r2SCAN predicts that interstitial N in wurtzite AlN (P63mc) (charge 0, Cs symmetry) has a nitrogen–nitrogen bond distance in the defect centre of 1.378 Å and a net μ_spin of 1 μB.